Calculated properties

The reaction C7H18NO2Si* + H* → C3H9N + C4H10O2Si* at a full inhibitor layer of (3-aminopropyl)triethoxysilane (bound by APTES + H* → SiC7H18NO2* + C2H6O; 1.4 per nm²) on amorphous SiO2 with 4.1 OH per 100 Å² of surface (1.45 nm² cell) was studied in r2SCAN+rVV10 (remark: this method missed its lab check on layers' densities and losses; a higher saddle may lie on the way; one patch of a glass that a learned potential made; the saddle covers only part of the step; the slab has a lower form), where its reaction barrier equals 2.58 eV. The reaction BH3(g) → BH2* + H* (dissociative adsorption) at the two atoms of one dimer (bare Si and bare Si) on clean Si(001)-2×1, strained by −3.0% in its plane (2.22 nm² cell) was studied in rev-vdW-DF2//r2SCAN+rVV10 (remark: r2SCAN+rVV10 missed its lab check on barriers), where its activation energy from the adsorbed state equals 0.07 eV, its TS energy vs. separated reactants equals -1.82 eV and its reverse activation energy equals 0.04 eV.